First-principles data

| compound | case | functional | remark | result |
|---|---|---|---|---|
| 1T-HfSe₂ monolayer, free-standing, with adjacent upper-face and lower-face Se vacancies at minimum separation and one Pb atom | adsorbed state, relaxed | r2SCAN+rVV10 | - | net atomic charge of Pb from Bader analysis -0.02 e; minimum Pb–Hf separation 3.19 angstrom |
| interstitial Pb in organosilicate glass (SiCOH) with CH₂ making up a quarter of the inter-silicon bridges | q = +1, average of the lowest-energy sites of the cells | r2SCAN | the glass is a bond-switching model | net atomic charge of Pb from Bader analysis 0.86 e; total magnetic moment 1 μ_B |
| one Pb atom on a substrate-free 1T-ZrS₂ single layer with an isolated S vacancy in the upper atomic plane of S | adsorbed from above | r2SCAN+rVV10 | - | net atomic charge of Pb from Bader analysis 0.44 e; minimum Pb–S separation 2.79 angstrom; minimum Pb–Zr separation 3.40 angstrom |